First-principles data

formula  space group  method  Im ε$_{inter}$ at ħω = 0.5 eV  Im ε$_{inter}$ at ħω = 0.75 eV  Im ε$_{inter}$ at ħω = 1 eV  Im ε$_{inter}$ at ħω = 1.25 eV  Im ε$_{inter}$ at ħω = 1.5 eV  Im ε$_{inter}$ at ħω = 2 eV
CaMo13P9  P-6m2  r²SCAN  102  53  48  41  29  22